Computed values

[r2SCAN+rVV10] dimethylamine, (CH3)2NH, on the bare Ru (0001) face, coverage 0.99 per nm², intact: slab deformation energy = 0.06 eV, molecular deformation energy on adsorption = 0.03 eV, adsorbate-slab interaction energy, excluding deformation energies = -1.69 eV, change in nonlocal dispersion energy on adsorption = -0.40 eV
[r2SCAN+rVV10] WCl5 adsorbed on chlorinated rutile TiO2(110), with 2.6 terminal Cl and 2.6 bridging Cl per nm², coverage 0.87 per nm², intact (remark: the gap nearly closes, so it's sensitive to the cell and method): slab deformation energy = 0.80 eV, molecular deformation energy on adsorption = 0.85 eV, adsorbate-slab interaction energy, excluding deformation energies = -2.85 eV, change in nonlocal dispersion energy on adsorption = -0.58 eV, ZPE change on adsorption = 0.03 eV, top harmonic vibrational wavenumber of the adsorbate = 405 cm⁻¹
[r2SCAN+rVV10] InMe3 adsorbed on a free monolayer of WSe2, coverage 0.66 per nm², intact: slab deformation energy = 0.00 eV, molecular deformation energy on adsorption = 0.04 eV, adsorbate-slab interaction energy, excluding deformation energies = -0.61 eV, change in nonlocal dispersion energy on adsorption = -0.36 eV
[r2SCAN+rVV10] TiCl4 on an otherwise clean Re(0001) surface, coverage 0.95 per nm², intact: slab deformation energy = 0.27 eV, molecular deformation energy on adsorption = 3.29 eV, adsorbate-slab interaction energy, excluding deformation energies = -6.72 eV, change in nonlocal dispersion energy on adsorption = -0.85 eV, ZPE change on adsorption = 0.00 eV, top harmonic vibrational wavenumber of the adsorbate = 334 cm⁻¹
[r2SCAN+rVV10] SiH4 adsorbed on TiN(111) with a full monolayer of NH at the next N lattice sites, coverage 1.08 per nm², intact (remark: an idealized termination): slab deformation energy = 0.00 eV, molecular deformation energy on adsorption = 0.00 eV, adsorbate-slab interaction energy, excluding deformation energies = -0.21 eV, change in nonlocal dispersion energy on adsorption = -0.15 eV, ZPE change on adsorption = 0.03 eV, top harmonic vibrational wavenumber of the adsorbate = 2232 cm⁻¹
[r2SCAN+rVV10] NH2 adsorbed on hydroxylated β-Ga2O3(010) with 5.8 terminal OH and 5.8 bridging OH per nm², coverage 0.73 per nm², intact: slab deformation energy = 0.30 eV, molecular deformation energy on adsorption = 0.05 eV, adsorbate-slab interaction energy, excluding deformation energies = -1.28 eV, change in nonlocal dispersion energy on adsorption = -0.16 eV, ZPE change on adsorption = 0.12 eV, top harmonic vibrational wavenumber of the adsorbate = 3539 cm⁻¹
[r2SCAN+rVV10] SiH3Cl on an unpassivated Si(100) wafer surface, p(2×2) with buckled dimers, coverage 0.85 per nm², intact (remark: at best metastable, as a reacted form is lower in r2SCAN+rVV10): slab deformation energy = 0.06 eV, molecular deformation energy on adsorption = 0.04 eV, adsorbate-slab interaction energy, excluding deformation energies = -0.58 eV, change in nonlocal dispersion energy on adsorption = -0.22 eV, ZPE change on adsorption = 0.02 eV, top harmonic vibrational wavenumber of the adsorbate = 2283 cm⁻¹
[r2SCAN+rVV10] AlMe3 adsorbed on bare α-Al2O3(0001), coverage 0.73 per nm², intact (remark: at best metastable, as a reacted form is lower in r2SCAN+rVV10): slab deformation energy = 2.24 eV, molecular deformation energy on adsorption = 3.58 eV, adsorbate-slab interaction energy, excluding deformation energies = -9.78 eV, change in nonlocal dispersion energy on adsorption = -0.46 eV
[r2SCAN+rVV10] clean MgO(100) with adsorbed MoCl5, coverage 0.71 per nm², intact (remark: a bond of the surface opens): slab deformation energy = 2.06 eV, molecular deformation energy on adsorption = 1.35 eV, adsorbate-slab interaction energy, excluding deformation energies = -6.28 eV, change in nonlocal dispersion energy on adsorption = -0.51 eV, ZPE change on adsorption = 0.03 eV, top harmonic vibrational wavenumber of the adsorbate = 656 cm⁻¹
[r2SCAN+rVV10] RuCp2 adsorbed on amorphous Si3N4 with 4.3 NH2 and 4.3 NH per nm², coverage 0.86 per nm², intact (remark: one small patch, and a learned potential made the glass; the surface is metastable, as it has a lower form): slab deformation energy = 0.02 eV, molecular deformation energy on adsorption = 0.01 eV, adsorbate-slab interaction energy, excluding deformation energies = -0.81 eV, change in nonlocal dispersion energy on adsorption = -0.47 eV
[r2SCAN+rVV10] HfCl4 adsorbed on an α-cristobalite SiO2(101) slab carrying 4.9 Si-H per nm², coverage 0.61 per nm², intact: slab deformation energy = 0.00 eV, molecular deformation energy on adsorption = 0.02 eV, adsorbate-slab interaction energy, excluding deformation energies = -0.41 eV, change in nonlocal dispersion energy on adsorption = -0.28 eV, ZPE change on adsorption = 0.01 eV, top harmonic vibrational wavenumber of the adsorbate = 397 cm⁻¹
[r2SCAN+rVV10] imidazole adsorbed on 4H-SiC(0001), with one OH on each top Si atom, coverage 1.02 per nm², intact (remark: an idealized termination): slab deformation energy = 0.21 eV, molecular deformation energy on adsorption = 0.01 eV, adsorbate-slab interaction energy, excluding deformation energies = -0.73 eV, change in nonlocal dispersion energy on adsorption = -0.25 eV
[r2SCAN+rVV10] WF6 on an otherwise clean Pd(111) surface, coverage 0.95 per nm², intact: slab deformation energy = 0.00 eV, molecular deformation energy on adsorption = 0.04 eV, adsorbate-slab interaction energy, excluding deformation energies = -0.60 eV, change in nonlocal dispersion energy on adsorption = -0.33 eV
[r2SCAN+rVV10] WCl6 adsorbed on the clean C54 TiSi2(001) surface, coverage 0.64 per nm², intact (remark: the thin slab distorts; the surface is metastable, as it has a lower form; at best metastable, as a reacted form is lower in r2SCAN+rVV10): slab deformation energy = 0.44 eV, molecular deformation energy on adsorption = 1.68 eV, adsorbate-slab interaction energy, excluding deformation energies = -6.48 eV, change in nonlocal dispersion energy on adsorption = -0.51 eV
[r2SCAN+rVV10] trisilylamine adsorbed on bare Mo(110), coverage 0.89 per nm², intact (remark: partly dissociated, with a bond stretched by over 18%; at best metastable, as a reacted form is lower in r2SCAN+rVV10): slab deformation energy = 0.32 eV, molecular deformation energy on adsorption = 4.66 eV, adsorbate-slab interaction energy, excluding deformation energies = -10.97 eV, change in nonlocal dispersion energy on adsorption = -0.78 eV
[r2SCAN+rVV10] TiCp2Cl2 adsorbed on bare Cu(111), coverage 1.14 per nm², intact: slab deformation energy = 0.06 eV, molecular deformation energy on adsorption = 0.50 eV, adsorbate-slab interaction energy, excluding deformation energies = -2.18 eV, change in nonlocal dispersion energy on adsorption = -0.74 eV
[r2SCAN+rVV10] NEt3 adsorbed on diamond(100)-(2×1), with one H on each dimer atom, coverage 0.99 per nm², intact: slab deformation energy = 0.00 eV, molecular deformation energy on adsorption = 0.02 eV, adsorbate-slab interaction energy, excluding deformation energies = -0.51 eV, change in nonlocal dispersion energy on adsorption = -0.42 eV
[r2SCAN+rVV10] CO adsorbed on bare monoclinic ZrO2(-111), coverage 0.75 per nm², intact: slab deformation energy = 0.04 eV, molecular deformation energy on adsorption = 0.00 eV, adsorbate-slab interaction energy, excluding deformation energies = -0.60 eV, change in nonlocal dispersion energy on adsorption = -0.13 eV, ZPE change on adsorption = 0.05 eV, top harmonic vibrational wavenumber of the adsorbate = 2225 cm⁻¹
[r2SCAN+rVV10] atomic N adsorbed on bare cubic TaN(100), distorted, coverage 0.65 per nm² (remark: the thin slab distorts; the surface is metastable, as it has a lower form; a bond of the surface opens): slab deformation energy = 2.19 eV, adsorbate-slab interaction energy, excluding deformation energies = -7.20 eV, change in nonlocal dispersion energy on adsorption = -0.02 eV, ZPE change on adsorption = 0.08 eV, top harmonic vibrational wavenumber of the adsorbate = 981 cm⁻¹
[r2SCAN+rVV10] CF2 adsorbed on bare CoSi2(111), ending in a Si-Co-Si trilayer, coverage 0.91 per nm², intact (remark: at best metastable, as a reacted form is lower in r2SCAN+rVV10): slab deformation energy = 0.19 eV, molecular deformation energy on adsorption = 0.09 eV, adsorbate-slab interaction energy, excluding deformation energies = -2.80 eV, change in nonlocal dispersion energy on adsorption = -0.20 eV, ZPE change on adsorption = 0.07 eV, top harmonic vibrational wavenumber of the adsorbate = 1063 cm⁻¹
[r2SCAN+rVV10] aniline adsorbed on a free monolayer of MoS2, coverage 0.72 per nm², intact: slab deformation energy = 0.00 eV, molecular deformation energy on adsorption = 0.00 eV, adsorbate-slab interaction energy, excluding deformation energies = -0.64 eV, change in nonlocal dispersion energy on adsorption = -0.41 eV
[r2SCAN+rVV10] MoOCl4 adsorbed on Si0.5Ge0.5(100)-(2×1), with one H on each dimer atom, coverage 0.82 per nm², intact (remark: the gap nearly closes, so it's sensitive to the cell and method; one random arrangement of the alloy): slab deformation energy = 0.06 eV, molecular deformation energy on adsorption = 0.08 eV, adsorbate-slab interaction energy, excluding deformation energies = -1.02 eV, change in nonlocal dispersion energy on adsorption = -0.42 eV, ZPE change on adsorption = 0.00 eV, top harmonic vibrational wavenumber of the adsorbate = 1049 cm⁻¹
[r2SCAN+rVV10] TaCl5 on F-terminated monoclinic HfO2(-111), 18.3 F per nm², coverage 0.76 per nm², intact (remark: partly dissociated, with a bond stretched by over 18%; the surface is metastable, as it has a lower form; a bond of the surface opens): slab deformation energy = 1.96 eV, molecular deformation energy on adsorption = 1.34 eV, adsorbate-slab interaction energy, excluding deformation energies = -4.50 eV, change in nonlocal dispersion energy on adsorption = -0.42 eV, ZPE change on adsorption = 0.03 eV, top harmonic vibrational wavenumber of the adsorbate = 417 cm⁻¹
[r2SCAN+rVV10] clean NiSi(010) with adsorbed CH3F, face indexed in Pnma with b the shortest axis, coverage 0.89 per nm², intact (remark: the thin slab distorts; the surface is metastable, as it has a lower form): slab deformation energy = 0.02 eV, molecular deformation energy on adsorption = 0.01 eV, adsorbate-slab interaction energy, excluding deformation energies = -0.40 eV, change in nonlocal dispersion energy on adsorption = -0.15 eV, ZPE change on adsorption = 0.03 eV, top harmonic vibrational wavenumber of the adsorbate = 3144 cm⁻¹